Simulation summary

With r2SCAN+SOC, we obtain for FLa2NSe [C2/m] (remark: doubtful: it includes the strain energy of another functional's geometry) a formation energy of -2.71 eV/atom.

With r2SCAN, we obtain for CY3 [Immm] a density of states within about 0.4 eV of the Fermi level of 1.027 states/eV per atom, a shear modulus (Hill average) of 36.69 GPa, a Young's modulus (Hill average) of 90.89 GPa, a Poisson's ratio (Hill average) of 0.239, a longitudinal speed of sound in a polycrystal of 4.889 km/s and a transverse speed of sound in a polycrystal of 2.864 km/s.

With r2SCAN+D3(BJ)-ATM, we obtain for a (100) slab of Ag5Au4In [C2/m] (t_film = 14.5 Å) a surface energy of 1.29 J/m2.

Calculations on AlIn5P4Sb2 [P1] with r2SCAN yield a lattice constant a of 4.281 Å, a lattice constant b of 7.406 Å and a lattice constant c of 11.33 Å.

With vdW-DF2, we obtain for AsSb2Te2 [C2/m] (remark: doubtful: it includes the strain energy of another functional's geometry) a formation energy of 0.07 eV/atom.

With PBEsol, we obtain for a neutral W vacancy (12-fold site) in a sheet of WSTe (36-atom cell) an electron affinity of 4.56 eV.

With HISS, we obtain for Ga_Au in Au4Ti [C2/m] (substitution level 1/24) a density of states within about 0.4 eV of the Fermi level of 0.372 states/eV per atom.

Calculations on a (0001) slab of Co3Ta [P6_3/mmc] (t_film = 4.1 Å) with PBEsol+DMFT yield a largest lasting moment of a d shell in the paramagnet of 0.451 μB, a largest instantaneous moment of a d shell of 1.497 μB and a mass enhancement of the quasiparticles of 1.774.

With PBEsol, we obtain for a (110) slab of CsFe2Se3 [Cmcm] (t_film = 7.4 Å) a work function of 3.25 eV.

With HSE06, we obtain for the (110) surface of MgY2Au [P4/mmm] (7.8 Å film) a work function of 3.56 eV.

With PET-OMat-S (machine-learned potential), we obtain for AgCu2Li10Zn [C2] a transverse speed of sound in a polycrystal of 1.808 km/s and an elastic Debye temperature of 242.6 K.

Experimentally, bulk ZrTe3 (monoclinic, P21/m) has a band gap of 0 eV (a metal, no gap). With HSE06+D3(BJ), we obtain for a sheet of ZrTe3 [P21/m] (2 layers) a calculated band gap of 0.00 eV.

Calculations on the (11-20) surface of GaSiO3 [P-31m] (4.7 Å film) with WC (remark: doubtful: the cells may differ in a second way, such as a distortion that only some of them made, so their differences needn't come from the stated change) yield a calculated band gap of 3.33 eV.

With r2SCAN+rVV10+SOC, we obtain for the (100) surface of PbSn2Te3 [Immm] (11.2 Å film) (remark: doubtful: it includes the strain energy of another functional's geometry) a surface energy of 0.44 J/m2.

Calculations on W_Mn in L21 Co2MnSn (substitution level 1/8) with PBEsol yield a substitution energy of 0.84 eV.

With r2SCAN+SOC, we obtain for C_i^{0} in AgAuPd2Sn4 [P-3m1] (32-atom simulation cell, with respect to the elemental phases) (remark: doubtful: it includes the strain energy of another functional's geometry) a formation energy of 3.79 eV.